Computed values

Q: What does MS1 give for V2Hf2C3N in Pmmm?
A: The density of states within about 0.4 eV of the Fermi energy is 0.509 states/eV per atom.

Q: What does SevenNet-0 (machine-learned potential) give for ZrHf3Y3LaO14 in R-3m?
A: The G_VRH is 83.81 GPa, the Young's modulus (Voigt–Reuss–Hill average) is 215.0 GPa, the C11 is 283.4 GPa, the C12 is 112.5 GPa, the C13 is 110.5 GPa and the C33 is 251.4 GPa.

Task: estimate the r2SCAN result for a neutral Ni vacancy defect (4-fold site) in HfNi2Ge2 in P4/nmm (40-atom supercell).
Answer: average displacement of first-nearest-neighbor atoms away from the defect site -0.190 Å and largest atomic shift in the host crystal 0.190 Å

Task: estimate the vdW-DF2 result for Re substituting for Pt (next to 3 Pt and 3 Te) in mitrofanovite Pt3Te4 in R-3m (1 in 12).
Answer: density of states within about 0.4 eV of the Fermi energy 0.471 states/eV per atom